Computed values

ScPtAl in Pnma by r2SCAN => phonon-limited resistivity at 300 K along the best direction in r2SCAN 24.67 μΩ cm, ratio of the highest to the lowest resistivity by direction in r2SCAN 2.23, phonon-limited resistivity at 77 K by Ziman's formula in r2SCAN 5.05 μΩ cm, rise of the phonon-limited resistivity with temperature at 300 K in r2SCAN 0.365 % per K, Drude lifetime of the electrons at 300 K in r2SCAN 11.7 fs, plasma energy in r2SCAN 3.71 eV